{"formula": "Fr2TeCl6", "sg": "Fm-3m", "case": "+2.4% biaxial strain in the (110) plane", "xc": "MGGAC", "remark": "doubtful", "harmonic average of the effective mass of holes over crystal directions [mₑ]": 3.252}
{"formula": "Ba3MgTa2O9", "sg": "P-3m1, No. 164", "case": "at 6 gigapascals", "xc": "MS2", "remark": "doubtful", "harmonic average of the effective mass of holes over crystal directions [mₑ]": 1.252}